With HISS, we obtain for Cu₅NiRu₂ (P3m1, No. 156) an electronic DOS in a window of about ±0.2 eV centered on the Fermi energy of 0.493 states/eV per atom.
With r²SCAN+rVV10, we obtain for PdCoZr₄(1 0 1) (P4/mcc, No. 124) (4.1 Å film) an electronic DOS in a window of about ±0.2 eV centered on the Fermi energy of 1.121 states/eV per atom.